C18H12P4 (P-1) (at 1 GPa) was studied in r2SCAN+D3(BJ), where its theoretical bandgap energy equals 0.56 eV.
Ba3SrZr2S4Te4 (Amm2) was studied in HSE06 hybrid DFT, where its theoretical bandgap energy equals 0.46 eV.
Within HSE06 hybrid DFT, TlRbK2Cl4 (P2/m) is found to have a theoretical bandgap energy of 5.18 eV.
Pt5Cu7 (Cm) (+1.5% biaxial strain in the (001) plane) was studied in r2SCAN meta-GGA, where its theoretical bandgap energy equals 0.00 eV.
Within PBEsol+DMFT, NbW3C4 (Fmm2) is found to have a theoretical bandgap energy of 0.00 eV.
Within r2SCAN meta-GGA, V3Co (Pm-3n) is found to have a theoretical bandgap energy of 0.00 eV.
Within HSE06 hybrid DFT, Mg2ZnHgSe4 (Cm) (uniaxial [100] strain of +2%, laterally clamped) is found to have a theoretical bandgap energy of 1.87 eV.
Within HSE06 hybrid DFT, PbIr2S6 (P-31m) is found to have a theoretical bandgap energy of 0.00 eV.
ordered Hf0.125Ti0.875O2 (P1) (under uniaxial strain of -2% in the [001] direction) was studied in HSE06 hybrid DFT, where its theoretical bandgap energy equals 3.90 eV.
VW4S9Te (R3m) was studied in r2SCAN+D3(BJ), where its theoretical bandgap energy equals 0.00 eV.
Within DFT (PBEsol), SnC (P63mc) is found to have a theoretical bandgap energy of 0.87 eV.
LiBa2CuO4 (P4/mmm) (same cell size and shape as LiSr2CuO4) was studied in vdW-DF2 (remark: doubtful: so small a gap may close between the k-points), where its theoretical bandgap energy equals 0.08 eV.
Ti2Cu7 (Fmmm) (same cell size and shape as Ti2Co7) was studied in DFT-LDA, where its theoretical bandgap energy equals 0.00 eV.
Within GW (G0W0 from LDA), Cd2ZnS2Se (P3m1) (under 1.5 GPa) is found to have a theoretical bandgap energy of 1.16 eV.
Au3Sn4 (C2/m) was studied in r2SCAN meta-GGA, where its theoretical bandgap energy equals 0.00 eV.
D03 Fe3Ge (spin polarization neglected) was studied in r2SCAN meta-GGA, where its theoretical bandgap energy equals 0.00 eV.
NaAc2OsSe6 (Fm-3m) was studied in HSE06 hybrid DFT, where its theoretical bandgap energy equals 0.00 eV.
NaCl3 (R-3m) (under uniaxial strain of -0.5% in the [1-100] direction) was studied in HSE06 hybrid DFT, where its theoretical bandgap energy equals 3.66 eV.
Within rev-vdW-DF2, AgGaP2Se6 (P-31c) is found to have a theoretical bandgap energy of 0.34 eV. Experimentally, AgGaP2Se6 (α, orthorhombic, Pbca) has a band gap of 2.6 eV.
Rh2Al3 (I4/mmm) was studied in DFT-LDA, where its theoretical bandgap energy equals 0.00 eV.
Within HSEsol, Al9Y3N2 (P-3m1) (same cell size and shape as Al9In3N2) is found to have a theoretical bandgap energy of 0.00 eV.
Within DFT (PBEsol), CuInS2 (P1) (remark: doubtful: it relaxed to a cell whose proportions differ from the given one's by over 8%) is found to have a theoretical bandgap energy of 0.00 eV. When CuInS2 (I-42d) is measured, the band gap is 1.53 eV (bulk).
CaCoF5 (C2/m) (-3% biaxial strain in the (001) plane) was studied in HSE06 hybrid DFT, where its theoretical bandgap energy equals 4.44 eV.
Ge2H6O2S (Cmcm) (uniaxial [010] strain of -2.25%, laterally clamped) was studied in GW (G0W0 from HSE06), where its theoretical bandgap energy equals 5.61 eV.